Calculated properties

* TiSiC2 (space group P3m1), (10-13) surface: r²SCAN (remark: may be polar) surface formation energy 2.04 J/m2
* Zn$_{2}$CuTlAs$_{2}$S$_{6}$ (space group I-42m): HSE theoretical band gap 2.07 eV
* WVO$_{4}$ (space group P-1): r2SCAN+U ρ$_{calc}$ 7.61 g/cm³, E$_{hull}$ (compound itself excluded from the hull) 35 meV atom⁻¹
* CdHfLiB$_{3}$ (space group P-3m1): r²SCAN bulk modulus B 82 GPa